Calculations on β-CuNa2P2O7 with r²SCAN yield a rms displacement at 298 K (Na, a) of 0.130 Å, a rms displacement at 298 K (Na, b) of 0.109 Å, a rms displacement at 298 K (Na, c) of 0.115 Å, a rms displacement at 298 K (Cu, a) of 0.095 Å, a rms displacement at 298 K (Cu, b) of 0.109 Å and a rms displacement at 298 K (Cu, c) of 0.102 Å.

Calculations on AuS (gold monosulfide) (space group C2/m) with r²SCAN+rVV10 yield a rms displacement at 298 K (Au, a) of 0.117 Å, a rms displacement at 298 K (Au, b) of 0.105 Å, a rms displacement at 298 K (Au, c) of 0.124 Å, a rms displacement at 298 K (S, a) of 0.105 Å, a rms displacement at 298 K (S, b) of 0.092 Å and a rms displacement at 298 K (S, c) of 0.134 Å.

Calculations on Li2ZnCl4 (lithium zinc chloride) (space group Pnma) with r²SCAN yield a rms displacement at 298 K (Cl, a) of 0.143 Å, a rms displacement at 298 K (Cl, b) of 0.144 Å and a rms displacement at 298 K (Cl, c) of 0.129 Å.

With r²SCAN+rVV10, we obtain for ZrHf2S6 (space group C2/m) a rms displacement at 298 K (S, a) of 0.103 Å, a rms displacement at 298 K (S, b) of 0.085 Å and a rms displacement at 298 K (S, c) of 0.104 Å.

With r²SCAN, we obtain for FeLa4OS6 (space group Cm) a rms displacement at 298 K (La, a) of 0.113 Å, a rms displacement at 298 K (La, b) of 0.109 Å, a rms displacement at 298 K (La, c) of 0.099 Å, a rms displacement at 298 K (Fe, a) of 0.103 Å, a rms displacement at 298 K (Fe, b) of 0.100 Å and a rms displacement at 298 K (Fe, c) of 0.129 Å.

Calculations on GaScMgO4 (space group Imma) with r²SCAN yield a rms displacement at 298 K (Ga, a) of 0.058 Å, a rms displacement at 298 K (Ga, b) of 0.061 Å, a rms displacement at 298 K (Ga, c) of 0.060 Å, a rms displacement at 298 K (O, a) of 0.068 Å, a rms displacement at 298 K (O, b) of 0.068 Å and a rms displacement at 298 K (O, c) of 0.068 Å.

Calculations on Mn3Sb4N4H10O2S8 (space group P-1) with r²SCAN+rVV10 yield a rms displacement at 298 K (Mn, a) of 0.144 Å, a rms displacement at 298 K (Mn, b) of 0.108 Å, a rms displacement at 298 K (Mn, c) of 0.126 Å, a rms displacement at 298 K (Sb, a) of 0.123 Å, a rms displacement at 298 K (Sb, b) of 0.120 Å and a rms displacement at 298 K (Sb, c) of 0.123 Å.

With r²SCAN, we obtain for Ca4PdO6 (space group R-3c) a rms displacement at 298 K (Ca, c) of 0.076 Å, a rms displacement at 298 K (Ca, perpendicular to c) of 0.082 Å, a rms displacement at 298 K (Pd, c) of 0.053 Å, a rms displacement at 298 K (Pd, perpendicular to c) of 0.057 Å, a rms displacement at 298 K (O, c) of 0.077 Å and a rms displacement at 298 K (O, perpendicular to c) of 0.088 Å.

Calculations on TiSn9O20 (space group C2/m) with r²SCAN yield a rms displacement at 298 K (O, a) of 0.067 Å, a rms displacement at 298 K (O, b) of 0.077 Å and a rms displacement at 298 K (O, c) of 0.076 Å.

Calculations on LaCrSbO6 (space group Cc) with r²SCAN+U yield a rms displacement at 298 K (La, a) of 0.093 Å, a rms displacement at 298 K (La, b) of 0.090 Å, a rms displacement at 298 K (La, c) of 0.068 Å, a rms displacement at 298 K (Cr, a) of 0.063 Å, a rms displacement at 298 K (Cr, b) of 0.065 Å and a rms displacement at 298 K (Cr, c) of 0.078 Å.

With r²SCAN+U, we obtain for monoclinic bismuth chromite a rms displacement at 298 K (Bi, a) of 0.075 Å, a rms displacement at 298 K (Bi, b) of 0.075 Å, a rms displacement at 298 K (Bi, c) of 0.076 Å, a rms displacement at 298 K (Cr, a) of 0.058 Å, a rms displacement at 298 K (Cr, b) of 0.058 Å and a rms displacement at 298 K (Cr, c) of 0.057 Å.

Calculations on Eu(SCN)2 (space group C2/c) with r²SCAN yield a rms displacement at 298 K (Eu, a) of 0.122 Å, a rms displacement at 298 K (Eu, b) of 0.108 Å, a rms displacement at 298 K (Eu, c) of 0.111 Å, a rms displacement at 298 K (C, a) of 0.128 Å, a rms displacement at 298 K (C, b) of 0.115 Å and a rms displacement at 298 K (C, c) of 0.122 Å.

With r²SCAN+U, we obtain for VAlAsO6 (space group P4_2nm) a rms displacement at 298 K (O, c) of 0.056 Å and a rms displacement at 298 K (O, perpendicular to c) of 0.063 Å.

Calculations on ErNaO2 (space group R-3m) with r²SCAN yield a rms displacement at 298 K (Na, c) of 0.095 Å, a rms displacement at 298 K (Na, perpendicular to c) of 0.114 Å, a rms displacement at 298 K (Er, c) of 0.078 Å, a rms displacement at 298 K (Er, perpendicular to c) of 0.056 Å, a rms displacement at 298 K (O, c) of 0.080 Å and a rms displacement at 298 K (O, perpendicular to c) of 0.073 Å.

With r²SCAN+rVV10, we obtain for AlPbCa2F9 (space group P-1) a rms displacement at 298 K (Ca, a) of 0.081 Å, a rms displacement at 298 K (Ca, b) of 0.081 Å, a rms displacement at 298 K (Ca, c) of 0.084 Å, a rms displacement at 298 K (Pb, a) of 0.111 Å, a rms displacement at 298 K (Pb, b) of 0.110 Å and a rms displacement at 298 K (Pb, c) of 0.095 Å.

With r²SCAN, we obtain for Zr9S2 (space group I4_1/amd) a rms displacement at 298 K (Zr, c) of 0.077 Å, a rms displacement at 298 K (Zr, perpendicular to c) of 0.076 Å, a rms displacement at 298 K (S, c) of 0.070 Å and a rms displacement at 298 K (S, perpendicular to c) of 0.078 Å.

With r²SCAN+rVV10, we obtain for AlCd2AgSe4 (space group I-42m) a rms displacement at 298 K (Ag, c) of 0.194 Å, a rms displacement at 298 K (Ag, perpendicular to c) of 0.181 Å, a rms displacement at 298 K (Cd, c) of 0.149 Å, a rms displacement at 298 K (Cd, perpendicular to c) of 0.145 Å, a rms displacement at 298 K (Al, c) of 0.110 Å and a rms displacement at 298 K (Al, perpendicular to c) of 0.115 Å.

Calculations on FeMgO3 (space group R-3) with r²SCAN+U yield a rms displacement at 298 K (Mg, c) of 0.074 Å, a rms displacement at 298 K (Mg, perpendicular to c) of 0.072 Å, a rms displacement at 298 K (Fe, c) of 0.062 Å, a rms displacement at 298 K (Fe, perpendicular to c) of 0.058 Å, a rms displacement at 298 K (O, c) of 0.073 Å and a rms displacement at 298 K (O, perpendicular to c) of 0.072 Å.

Calculations on ZnEr2S4 (space group Pnma) with r²SCAN yield a rms displacement at 298 K (S, a) of 0.096 Å, a rms displacement at 298 K (S, b) of 0.096 Å and a rms displacement at 298 K (S, c) of 0.093 Å.

Calculations on NaI·2H2O (space group P-1) with r²SCAN+rVV10 yield a rms displacement at 298 K (H, a) of 0.261 Å, a rms displacement at 298 K (H, b) of 0.275 Å, a rms displacement at 298 K (H, c) of 0.249 Å, a rms displacement at 298 K (I, a) of 0.203 Å, a rms displacement at 298 K (I, b) of 0.183 Å and a rms displacement at 298 K (I, c) of 0.174 Å.

Calculations on GdOCl (space group P4/nmm) with r²SCAN yield a rms displacement at 298 K (Gd, c) of 0.081 Å, a rms displacement at 298 K (Gd, perpendicular to c) of 0.071 Å, a rms displacement at 298 K (O, c) of 0.094 Å, a rms displacement at 298 K (O, perpendicular to c) of 0.073 Å, a rms displacement at 298 K (Cl, c) of 0.098 Å and a rms displacement at 298 K (Cl, perpendicular to c) of 0.113 Å.

Calculations on Cu2LaO4 (space group I4_1/a) with r²SCAN yield a rms displacement at 298 K (La, c) of 0.065 Å, a rms displacement at 298 K (La, perpendicular to c) of 0.073 Å, a rms displacement at 298 K (Cu, c) of 0.060 Å, a rms displacement at 298 K (Cu, perpendicular to c) of 0.075 Å, a rms displacement at 298 K (O, c) of 0.071 Å and a rms displacement at 298 K (O, perpendicular to c) of 0.088 Å.

With r²SCAN+rVV10, we obtain for brannerite-type MgV2O6 (space group C2/m) a rms displacement at 298 K (Mg, a) of 0.084 Å, a rms displacement at 298 K (Mg, b) of 0.080 Å, a rms displacement at 298 K (Mg, c) of 0.104 Å, a rms displacement at 298 K (V, a) of 0.085 Å, a rms displacement at 298 K (V, b) of 0.066 Å and a rms displacement at 298 K (V, c) of 0.092 Å.

With r²SCAN, we obtain for sanguite (potassium trichloridocuprate(II)) (space group P2_1/c) a rms displacement at 298 K (Cl, a) of 0.175 Å, a rms displacement at 298 K (Cl, b) of 0.139 Å and a rms displacement at 298 K (Cl, c) of 0.167 Å.

With r²SCAN, we obtain for Cr3NiMg2S8 (space group R-3m) a rms displacement at 298 K (S, c) of 0.096 Å and a rms displacement at 298 K (S, perpendicular to c) of 0.095 Å.

Calculations on Ca3VN3 (space group Cmcm) with r²SCAN yield a rms displacement at 298 K (Ca, a) of 0.083 Å, a rms displacement at 298 K (Ca, b) of 0.084 Å, a rms displacement at 298 K (Ca, c) of 0.078 Å, a rms displacement at 298 K (V, a) of 0.067 Å, a rms displacement at 298 K (V, b) of 0.063 Å and a rms displacement at 298 K (V, c) of 0.065 Å.

Calculations on Nb3Si (space group I-4) with r²SCAN yield a rms displacement at 298 K (Nb, c) of 0.067 Å, a rms displacement at 298 K (Nb, perpendicular to c) of 0.069 Å, a rms displacement at 298 K (Si, c) of 0.070 Å and a rms displacement at 298 K (Si, perpendicular to c) of 0.074 Å.

Calculations on kesterite CZGeSe with r²SCAN yield a rms displacement at 298 K (Se, c) of 0.098 Å and a rms displacement at 298 K (Se, perpendicular to c) of 0.097 Å.

Calculations on CdMgS2 (space group P3m1) with r²SCAN yield a rms displacement at 298 K (Mg, c) of 0.121 Å, a rms displacement at 298 K (Mg, perpendicular to c) of 0.114 Å, a rms displacement at 298 K (Cd, c) of 0.128 Å, a rms displacement at 298 K (Cd, perpendicular to c) of 0.128 Å, a rms displacement at 298 K (S, c) of 0.112 Å and a rms displacement at 298 K (S, perpendicular to c) of 0.112 Å.

With r²SCAN, we obtain for Cu2Te2O5Cl2 (space group P-4) a rms displacement at 298 K (Cu, c) of 0.087 Å, a rms displacement at 298 K (Cu, perpendicular to c) of 0.121 Å, a rms displacement at 298 K (Te, c) of 0.087 Å, a rms displacement at 298 K (Te, perpendicular to c) of 0.110 Å, a rms displacement at 298 K (Cl, c) of 0.146 Å and a rms displacement at 298 K (Cl, perpendicular to c) of 0.165 Å.

Calculations on NiC2N4H2 (nickel(II) bis(hydrogencyanamide)) (space group Pnnm) with r²SCAN yield a rms displacement at 298 K (N, a) of 0.116 Å, a rms displacement at 298 K (N, b) of 0.093 Å, a rms displacement at 298 K (N, c) of 0.128 Å, a rms displacement at 298 K (H, a) of 0.157 Å, a rms displacement at 298 K (H, b) of 0.126 Å and a rms displacement at 298 K (H, c) of 0.205 Å.

Calculations on BeNaAs (space group P6_3/mmc) with r²SCAN yield a rms displacement at 298 K (Na, c) of 0.126 Å, a rms displacement at 298 K (Na, perpendicular to c) of 0.134 Å, a rms displacement at 298 K (Be, c) of 0.117 Å, a rms displacement at 298 K (Be, perpendicular to c) of 0.086 Å, a rms displacement at 298 K (As, c) of 0.122 Å and a rms displacement at 298 K (As, perpendicular to c) of 0.074 Å.